According to r²SCAN with semicore states, an O atom (bonded to 1 In, 1 Ga and 1 Zn at 1.83 to 2.08 Å) in InGaZnO4 in a low-density amorphous state at 4.75 g/cm³ (sample 4, generated by quenching, no defect introduced) (remark: such values missed their lab check; a learned potential made the glass) has a ¹⁷O QCC (C_Q) of -4.73 MHz.